When a substitutional vanadium impurity at the Ti site (12-fold site) in B2 Ti3 (space group P4/mbm) (1 in 18) is calculated with DFT-LDA, the DOS near EF (about ±0.4 eV) is 0.961 states/eV per atom.

When a substitutional Sb impurity at the Bi site in Ba1 Bi1 Cu1 Te3 (space group P-1) (1 in 6) is calculated with HSE06 hybrid DFT, the computed widest DOS gap near the Fermi level EF is 1.150 eV and the computed ε(lowest unoccupied) − ε(highest occupied) is 1.150 eV.

When As substituting for S (site 3 of 6) in Ge3Bi2S6 (space group Cm) (1 in 18) is calculated with r2SCAN meta-GGA, the DOS near EF (about ±0.4 eV) is 0.153 states/eV per atom.

When neutral As on the Ga site (site 6 of 8) in As3 Ga8 P2 Sb3 (space group Pm) (32-atom cell, from the pure elements) is calculated with DFT (PBEsol), the formation enthalpy is 1.65 eV.

We ran r2SCAN meta-GGA on a substitutional Bi impurity at the Sn site in a sheet of Ni1 S3 Sn1 Ti1 (1 in 6) and found that its DOS near EF (about ±0.4 eV) is 0.353 states/eV per atom.

We ran r2SCAN meta-GGA on Au1 Ga1 Pt6 (space group P4/mmm) and found that its unit cell dimension a is 3.948 Å and its c-axis length is 7.889 Å.

When a (100) slab of Au7 Ca3 Pd2 (space group C2/m) (9.0 Å film) is calculated with MS0 (remark: doubtful: it includes the strain energy of another functional's geometry), the surface formation energy is 1.01 J/m².

When neutral interstitial N in Al1 Mo2 Ti3 (space group P4/mmm) (24-atom cell) is calculated with r2SCAN meta-GGA, the greatest distance moved by any host atom is 0.322 Å.

We ran optB86b-vdW on Mo2 Nb2 O11 (space group R-3m) (remark: doubtful: it includes the strain energy of another functional's geometry) and found that its heat of formation is -2.37 eV per atom.

When La3Pd2Sn4 (space group C2/m) is calculated with DFT (PBEsol), the bulk modulus K is 76 GPa.

When rhombohedral BiI₃ is calculated with HISS, the computed band gap Eg is 3.32 eV. Measurements on BiI3 (R-3) find a band gap of 1.7 eV (direct).

When a (001) film of Pt1 Si1 Y2 (about 7 Å thick (on the ordered crystal's own axes), with La for the outermost Y) is calculated with HSE06 hybrid DFT, the work function is 1.96 eV.